Computed values

a free-standing (-111) film of 6 cation layers cut from monoclinic (P21/c) ZrO2, with 2 H2O taken up on each face, doped with 2 Al for Zr and 1 O vacancy per 44 Å² cell, dopants in the outermost cation layer; r2SCAN+rVV10 (remark: not checked against measurements; includes a lasting rearrangement of the host; sensitive to the arrangement of H; the k-mesh can miss a band edge); ionization potential (IP) at the face nearest the dopants 5.88 eV; energy from the valence band maximum to the vacuum level at the far face 6.61 eV; depth of the conduction band minimum below the vacuum level of the face near the dopants 1.67 eV; electron affinity (EA) at the face farther from the dopants 2.40 eV; calculated E<sub>gap</sub> (counting any surface states) 4.21 eV
freestanding (001)-oriented Hf<sub>0.5</sub>Zr<sub>0.5</sub>O<sub>2</sub> thin film 6 cation layers thick, cut from the ferroelectric orthorhombic Pca2_1 phase, polar axis c, Hf and Zr in alternate planes, 1×2 cell, with 2 × (OH⁻ added on the positive face and H⁺ added on the negative face), doped with 1 La for Hf and 1 F for O per 53 Å² cell, dopants in the outermost cation layer at the polarization's positive face; r2SCAN+rVV10 (remark: not checked against measurements; sensitive to the arrangement of H; the k-mesh can miss a band edge); ionization energy (IE) of the surface toward which the polarization points 6.82 eV; IP (P⁻ surface) 5.74 eV; EA (positive polar face) 2.76 eV; electron affinity (negative polarization face) 1.68 eV; calculated E<sub>gap</sub> (counting any surface states) 4.06 eV
free-standing fluorite-type CeO<sub>2</sub> (Fm-3m) nanosheet with (111) faces and 5 cation layers, 51 Å² surface cell, 3 HF added to each of the top and bottom faces; r2SCAN+rVV10 (remark: not checked against measurements; sensitive to the arrangement of H; the k-mesh can miss a band edge); mean IE of the two faces 7.95 eV; electron affinity averaged over both surfaces 5.79 eV; calculated E<sub>gap</sub> (counting any surface states) 2.16 eV
a free-standing (011) film of 8 cation layers cut from polar orthorhombic (Pca21) Hf0.5Zr0.5O2, polar axis c, Hf and Zr in alternate planes, at -3% biaxial strain, bare; r2SCAN+rVV10 (remark: not checked against measurements; it may have no barrier to the lower form; only metastable; the k-mesh can miss a band edge); ionization energy (IE) of the surface toward which the polarization points 5.07 eV; IP (P⁻ surface) 6.52 eV; EA (positive polar face) 3.23 eV; electron affinity (negative polarization face) 4.68 eV; calculated E<sub>gap</sub> (counting any surface states) 1.84 eV
free-standing TiO<sub>2</sub> in the rutile structure (P42/mnm, (110) slab, thickness = 6 cation layers), 2×1 cell, bare faces, 2 lanthanum in place of titanium and 1 oxygen vacancy per 38 Å² cell, dopants in the first cation layer from the surface; one-shot HSE06 on r2SCAN+rVV10 orbitals and geometries (remark: not checked against measurements; the k-mesh can miss a band edge); ionization potential (IP) at the face nearest the dopants 8.11 eV; energy from the valence band maximum to the vacuum level at the far face 8.33 eV
a free-standing (001) film of 6 cation layers cut from monoclinic (P21/c) Hf0.5Zr0.5O2, Hf and Zr in alternate planes, 2×1 cell, bare, doped with 2 Ga for Hf and 1 O vacancy per 53 Å² cell, dopants in the outermost cation layer at the face with the lower vacuum level before doping; r2SCAN+rVV10 (remark: not checked against measurements; the k-mesh can miss a band edge); ionization energy of the face with the higher pre-doping vacuum level 7.87 eV; ionisation potential at the surface with the lower vacuum level before doping 7.88 eV; EA of the face with the higher vacuum level before doping 3.72 eV; EA of the face with the lower vacuum level before doping 3.73 eV; calculated E<sub>gap</sub> (counting any surface states) 4.15 eV
freestanding (100)-oriented ZrO<sub>2</sub> thin film 3 cation layers thick, cut from the ferroelectric orthorhombic Pca2_1 phase, without surface passivation, polar axis along [001]; HSE06 on r2SCAN+rVV10 geometries (remark: this method missed its lab check; it may have no barrier to the lower form; only metastable; the k-mesh can miss a band edge); ionization energy from the bulk VBM at the surface with the higher vacuum level 8.65 eV; ionisation energy I from bulk E<sub>v</sub> at the face with lower E<sub>vac</sub> 8.38 eV
freestanding (100)-oriented Hf<sub>0.5</sub>Zr<sub>0.5</sub>O<sub>2</sub> thin film 6 cation layers thick, cut from the ferroelectric orthorhombic Pca2_1 phase, P along c, Hf/Zr alternating planes, 1×2, bare, 1×Zn_Hf and 1×V_O per 51 Å² cell, dopants in the top cation layer at the undoped film's lower-vacuum-level face; r2SCAN+rVV10 (remark: not checked against measurements; the k-mesh can miss a band edge); ionization energy of the face with the higher pre-doping vacuum level 7.59 eV; ionisation potential at the surface with the lower vacuum level before doping 7.40 eV; EA of the face with the higher vacuum level before doping 3.50 eV; EA of the face with the lower vacuum level before doping 3.31 eV; calculated E<sub>gap</sub> (counting any surface states) 4.09 eV
t-HfO<sub>2</sub> (112) slab in vacuum (P42/nmc, 8 cation layers), hkl in the 3.6 × 3.6 × 5.2 Å cell setting, 2 H<sub>2</sub>O/36 Å² adsorbed on each face; one-shot HSE06 on r2SCAN+rVV10 orbitals and geometries (remark: not checked against measurements; it may have no barrier to the lower form; sensitive to the arrangement of H; only metastable; the k-mesh can miss a band edge); mean IE of the two faces 7.70 eV; electron affinity averaged over both surfaces 1.12 eV; calculated E<sub>gap</sub> (counting any surface states) 6.58 eV
free-standing (110) slab of zinc blende (F-43m) ZnO, 10 cation layers thick, 2×2 slab supercell, top and bottom each binding 3 H<sub>2</sub>O per 58 Å² cell, (hkl) in the 4.5 × 4.5 × 4.5 Å setting; r2SCAN+rVV10 (remark: the same calculation in HSE06 missed its lab check; sensitive to the arrangement of H; the k-mesh can miss a band edge); ionization energy from the bulk VBM averaged over both surfaces 4.80 eV
slab model of the monoclinic Hf<sub>0.5</sub>Zr<sub>0.5</sub>O<sub>2</sub> (111) surface (P21/c, free-standing, 6 cation layers), Hf and Zr alternating by plane, bare surfaces, substitutional Y on Hf (2) and O vacancies (1) per 49 Å² cell, dopants in the middle of the film; r2SCAN+rVV10 (remark: not checked against measurements; the k-mesh can miss a band edge); IP (surface with the higher vacuum level) 7.12 eV; ionisation energy on the lower-vacuum-level side 6.88 eV; χ (face with higher E<sub>vac</sub>) 3.12 eV; lower-vacuum-level-side electron affinity 2.88 eV; calculated E<sub>gap</sub> (counting any surface states) 4.00 eV
free-standing SnO<sub>2</sub> in the rutile structure (P42/mnm, (110) slab, thickness = 6 cation layers), 2×1 cell, bare faces, 2 gallium in place of tin and 1 oxygen vacancy per 43 Å² cell, dopants in the first cation layer from the surface; one-shot HSE06 on r2SCAN+rVV10 orbitals and geometries (remark: not checked against measurements; the k-mesh can miss a band edge); ionization potential (IP) at the face nearest the dopants 8.72 eV; energy from the valence band maximum to the vacuum level at the far face 8.63 eV; depth of the conduction band minimum below the vacuum level of the face near the dopants 6.31 eV; electron affinity (EA) at the face farther from the dopants 6.22 eV; calculated E<sub>gap</sub> (counting any surface states) 2.41 eV
t-HfO<sub>2</sub> (101) slab in vacuum (P42/nmc, 6 cation layers), indexed on a 3.6 × 3.6 × 5.2 Å cell, with 2 H2O taken up on each face, doped with 2 Gd for Hf and 1 O vacancy per 45 Å² cell, dopants in the outermost cation layer at the face with the lower vacuum level before doping; one-shot HSE06 on r2SCAN+rVV10 orbitals and geometries (remark: not checked against measurements; includes the doped film's leaving its phase; sensitive to the arrangement of H; the k-mesh can miss a band edge; 4f levels left out); ionization energy of the face with the higher pre-doping vacuum level 7.72 eV; ionisation potential at the surface with the lower vacuum level before doping 4.45 eV; EA of the face with the higher vacuum level before doping 4.17 eV; EA of the face with the lower vacuum level before doping 0.90 eV; calculated E<sub>gap</sub> (counting any surface states) 3.56 eV
slab model of the monoclinic HfO<sub>2</sub> (001) surface (P21/c, free-standing, 6 cation layers), p(2×1), clean surfaces, 1 substitutional Ba at Hf sites with 1 O vacancy per 53 Å² cell, dopants in the middle of the film; r2SCAN+rVV10 (remark: not checked against measurements; the k-mesh can miss a band edge); IP (surface with the higher vacuum level) 7.39 eV; ionisation energy on the lower-vacuum-level side 7.28 eV; χ (face with higher E<sub>vac</sub>) 3.31 eV; lower-vacuum-level-side electron affinity 3.20 eV; calculated E<sub>gap</sub> (counting any surface states) 4.08 eV
slab model of the monoclinic Hf<sub>0.5</sub>Zr<sub>0.5</sub>O<sub>2</sub> (001) surface (P21/c, free-standing, 6 cation layers), planes alternating Hf and Zr, 2×1 in-plane supercell, unpassivated, 1 Ba substituting Hf plus 1 O vacancy per 53 Å² surface cell, dopants in the second cation layer from the lower-vacuum-level face of the undoped film; one-shot HSE06 on r2SCAN+rVV10 orbitals and geometries (remark: not checked against measurements; the k-mesh can miss a band edge); ionization energy of the face with the higher pre-doping vacuum level 8.85 eV; ionisation potential at the surface with the lower vacuum level before doping 8.03 eV; EA of the face with the higher vacuum level before doping 3.39 eV; EA of the face with the lower vacuum level before doping 2.56 eV; calculated E<sub>gap</sub> (counting any surface states) 5.47 eV
antipolar Pbca ZrO<sub>2</sub> (001) slab in vacuum (6 cation layers), indexing cell: 10.1 × 5.3 × 5.1 Å, surfaces: bare, defects per 53 Å² cell: 2 La_Zr and 1 V_O, dopant position: second cation layer; one-shot HSE06 on r2SCAN+rVV10 orbitals and geometries (remark: not checked against measurements; the k-mesh can miss a band edge); ionization potential (IP) at the face nearest the dopants 8.61 eV; energy from the valence band maximum to the vacuum level at the far face 7.33 eV; depth of the conduction band minimum below the vacuum level of the face near the dopants 3.95 eV; electron affinity (EA) at the face farther from the dopants 2.67 eV; calculated E<sub>gap</sub> (counting any surface states) 4.66 eV
freestanding (001)-oriented film of θ-phase Al<sub>2</sub>O<sub>3</sub> (C2/m, 5 cation layers thick), clean slab, indexed to a 11.8 × 2.9 × 5.6 Å bulk cell; r2SCAN+rVV10 (remark: the same calculation in HSE06 missed its lab check; the k-mesh can miss a band edge); ionization energy from the bulk VBM at the surface with the higher vacuum level 10.13 eV